## monoclinic HfO2, W atom occupying a Hf lattice site, charge -2, spin 1, about C1 symmetry
hybrid DFT (HSE06) results
remark: this charge is never the stable one
net spin on all the Hf atoms: 0.02 electrons
net spin on all the O atoms: 0.41 electrons
net spin on all the W atoms: 1.56 electrons